1. underdense amorphous InGaZnO4 of density 5.24 g/cm³, O atom (bonded to 1 In, 1 Ga and 2 Zn; 2.58 Å from the defect) at interstitial H (charge +1; as a hydroxyl; nearest metals Ga at 2.4 Å, Zn at 2.5 Å, In at 2.9 Å, Zn at 2.9 Å and Zn at 3.0 Å): LAK on r2SCAN geometries (remark: such values missed their lab check; a learned potential made the glass; includes a lasting rearrangement of the glass) ¹⁷O quadrupole coupling constant (C_Q) -2.23 MHz
2. amorphous 3:1:2 indium-gallium-zinc oxide, O atom (bonded to 2 In and 1 Ga; 3.35 Å from the defect) at an O vacancy (charge 0; the missing O was bonded to 1 In and 3 Zn; nearest metals In at 1.7 Å, Zn at 2.0 Å, Zn at 2.3 Å, Zn at 2.5 Å and Zn at 3.4 Å): HSE06 on r2SCAN geometries (remark: such values missed their lab check; a learned potential made the glass; it may ionize in a larger cell) ¹⁷O quadrupole coupling constant (C_Q) 5.24 MHz
3. amorphous 4:1:1 indium-gallium-zinc oxide, O atom (bonded to 4 In; 2.31 Å from the defect) at interstitial H (charge +1; as a hydroxyl; nearest metals In at 2.5 Å, In at 2.6 Å, In at 2.8 Å, Ga at 3.1 Å and In at 3.1 Å): HSE06 on r2SCAN geometries (remark: such values missed their lab check; a learned potential made the glass) ¹⁷O quadrupole coupling constant (C_Q) 1.55 MHz